Computed values

At the PBE+D3(BJ) level, NbSe<sub>2</sub>Br<sub>2</sub> [C2/m, no. 12] (+2.4% (001) biaxial strain) (remark: doubtful) shows a hole effective mass (harmonic mean over directions) of 1.519 m0.
At the DFT (LDA) level, ordered In<sub>0.5</sub>Ga<sub>0.5</sub>AlSe<sub>3</sub> [Cm, no. 8] (-1.2% (001) biaxial strain) (remark: doubtful) shows a hole effective mass (harmonic mean over directions) of 0.641 m0.
At the DFT (PBE) level, ordered K<sub>0.5</sub>Rb<sub>0.5</sub>YCdAs<sub>2</sub> [Cm, no. 8] (+1.5% (001) biaxial strain) shows a hole effective mass (harmonic mean over directions) of 0.369 m0.
At the r2SCAN+D4 level, CdI<sub>2</sub> [P4<sub>2</sub>/nmc, no. 137] (lattice parameters set to HgI<sub>2</sub> values) shows a hole effective mass (harmonic mean over directions) of 0.741 m0.
According to DFT (PBE), B4N3P [Cm] has a hole effective mass (harmonic mean over directions) of 0.362 m0.
At the DFT (PBEsol) level, ordered Hg<sub>0.25</sub>Zn<sub>0.75</sub>S<sub>0.5</sub>Se<sub>0.5</sub> [Amm2, no. 38] (+1% (010) biaxial strain) shows a hole effective mass (harmonic mean over directions) of 0.188 m0, an E<sub>strained</sub> − E<sub>unstrained</sub> of 1.232 meV per atom and a mean in-plane stress σ<sub>∥</sub> (positive = tensile) of 1.103 GPa.
At the r2SCAN+rVV10 level, PbGeF<sub>8</sub> [C2/m, no. 12] (remark: doubtful) shows a hole effective mass (harmonic mean over directions) of 6.644 m0.
According to DFT (PBE), Zr3HfO8 [Amm2] (-3% uniaxial strain along [100]) has a hole effective mass (harmonic mean over directions) of 1.281 m0, an E<sub>strained</sub> − E<sub>unstrained</sub> of 7.176 meV per atom and a uniaxial stress σ (positive in tension) of -6.590 GPa.
At the PBEsol+D3(BJ) level, In4Ga4SSe7 [Pm] shows a hole effective mass (harmonic mean over directions) of 0.139 m0.
According to DFT (PBEsol), PbHfSr<sub>2</sub>O<sub>6</sub> [Fm-3m, no. 225] (P = 4.5 GPa) (remark: doubtful) has a hole effective mass (harmonic mean over directions) of 1.186 m0.
According to DFT (PBE), ordered Sc<sub>0.5</sub>Al<sub>0.5</sub>N [C2/m, no. 12] has a hole effective mass (harmonic mean over directions) of 0.476 m0.
At the r2SCAN+rVV10 level, Mg<sub>3</sub>H<sub>4</sub>O<sub>5</sub> [P-3m1, no. 164] (+2% [1-100] uniaxial strain) shows a hole effective mass (harmonic mean over directions) of 1.323 m0.